Simulation summary

r2SCAN+rVV10 run on GaN, layered hexagonal, buckling suppressed by constraint, cation-site dopants Zn (12.5%) and Hf (12.5%), relaxed lattice parameters and positions (zero stress), one Ga36Zn6Hf6N48 SQS, no configurational averaging finished: effective coordination of Ga atoms = 3.6, mean bond length around Ga = 1.952 Å, effective coordination of Hf atoms = 4.4, mean bond length around Hf = 2.080 Å, effective coordination of Zn atoms = 3.6, mean bond length around Zn = 2.032 Å
r2SCAN+rVV10 run on (Ca, Ti)-codoped GaN in the rocksalt structure (12.5% and 12.5% of cation sites, respectively), relaxed lattice parameters and positions (zero stress), one Ga36Ca6Ti6N48 SQS, no configurational averaging finished: effective coordination of Ga atoms = 4.3, mean bond length around Ga = 2.024 Å, effective coordination of Ti atoms = 4.5, mean bond length around Ti = 2.014 Å, effective coordination of Ca atoms = 5.8, mean bond length around Ca = 2.403 Å
r2SCAN+rVV10 run on polar orthorhombic (Pca21) ZrO2 with Ga on 3.12% of the cation sites and Ta on 3.12% of the cation sites, relaxed lattice parameters and positions (zero stress), one Zr30GaTaO64 SQS, no configurational averaging finished: effective coordination of Ga atoms = 5.5, mean bond length around Ga = 2.018 Å, effective coordination of Zr atoms = 6.7, mean bond length around Zr = 2.143 Å, effective coordination of Ta atoms = 6.5, mean bond length around Ta = 2.041 Å
r2SCAN+rVV10 run on antipolar Pbca-Hf0.5Zr0.5O2 with 6.25% of the host cations replaced by gallium and 1.56% of the oxygen sites left vacant to compensate, epitaxial constraint: polar phase (111), biaxial strain +3%, orientation of lowest energy for this phase, 1 SQS, Hf15Zr15Ga2O63 finished: effective coordination of Ga atoms = 4.5, mean bond length around Ga = 1.956 Å, effective coordination of Hf atoms = 6.7, mean bond length around Hf = 2.148 Å, effective coordination of Zr atoms = 6.5, mean bond length around Zr = 2.156 Å
r2SCAN+rVV10 run on w-Ga0.75Sc0.25N:B with B at 4.17% of cation sites, relaxed lattice parameters and positions (zero stress), one Ga34Sc12B2N48 SQS, no configurational averaging finished: effective coordination of Ga atoms = 4.0, mean bond length around Ga = 1.953 Å, effective coordination of Sc atoms = 4.0, mean bond length around Sc = 2.071 Å, effective coordination of B atoms = 3.9, mean bond length around B = 1.659 Å
r2SCAN+rVV10 run on Ga-Ta co-doped Pbcn Hf0.5Zr0.5O2 (6.25 cat.% Ga, 6.25 cat.% Ta), relaxed lattice parameters and positions (zero stress), one Hf14Zr14Ga2Ta2O64 SQS, no configurational averaging finished: effective coordination of Ga atoms = 5.8, mean bond length around Ga = 2.007 Å, effective coordination of Hf atoms = 5.8, mean bond length around Hf = 2.077 Å, effective coordination of Zr atoms = 5.8, mean bond length around Zr = 2.094 Å
r2SCAN+rVV10 run on sphalerite-type GaN with Mg and Nb occupying 25% and 12.5% of the cation sublattice, respectively, relaxed lattice parameters and positions (zero stress), one Ga30Mg12Nb6N48 SQS, no configurational averaging finished: effective coordination of Ga atoms = 3.8, mean bond length around Ga = 1.949 Å, effective coordination of Nb atoms = 3.9, mean bond length around Nb = 1.944 Å, effective coordination of Mg atoms = 3.9, mean bond length around Mg = 2.060 Å
r2SCAN+rVV10 run on zinc blende GaN with Ca on 4.17% of the cation sites and Ti on 4.17% of the cation sites, stress-free, one quasi-random Ga44Ca2Ti2N48 cell finished: effective coordination of Ga atoms = 4.0, mean bond length around Ga = 1.948 Å, effective coordination of Ti atoms = 4.0, mean bond length around Ti = 1.925 Å, effective coordination of Ca atoms = 4.0, mean bond length around Ca = 2.221 Å
r2SCAN+rVV10 run on NaCl-type GaN with O substituting 12.5% of the anions, charge-balanced by vacancies on 4.17% of the cation sites, Ga46N42O6 supercell, cell shape and volume relaxed to zero stress finished: effective coordination of Ga atoms = 5.7, mean bond length around Ga = 2.083 Å, effective coordination of N atoms = 5.6, mean bond length around N = 2.081 Å, effective coordination of O atoms = 4.9, mean bond length around O = 2.099 Å
r2SCAN+rVV10 run on scandium-doped GaN, hexagonal BN-like polymorph with planarity enforced, 16.7% cation-site doping, Ga40Sc8N48 SQS supercell, one configuration, coherent with wurtzite (0001) at +3% biaxial strain finished: effective coordination of Ga atoms = 3.4, mean bond length around Ga = 1.927 Å, effective coordination of Sc atoms = 4.4, mean bond length around Sc = 2.091 Å, effective coordination of N atoms = 3.5, mean bond length around N = 1.950 Å
r2SCAN+rVV10 run on zb-GaN:Y with Y on 50% of cation sites, relaxed lattice parameters and positions (zero stress), one Ga24Y24N48 SQS, no configurational averaging finished: effective coordination of Ga atoms = 4.0, mean bond length around Ga = 1.990 Å, effective coordination of Y atoms = 4.0, mean bond length around Y = 2.237 Å, effective coordination of N atoms = 3.6, mean bond length around N = 2.075 Å
r2SCAN+rVV10 run on layered hexagonal (held flat) GaN with Hf on 18.8% of the cation sites and compensating vacancies on 6.25% of the cation sites, stress-free, one quasi-random Ga36Hf9N48 cell finished: effective coordination of Ga atoms = 3.8, mean bond length around Ga = 1.966 Å, effective coordination of Hf atoms = 4.3, mean bond length around Hf = 2.072 Å, effective coordination of N atoms = 3.7, mean bond length around N = 1.988 Å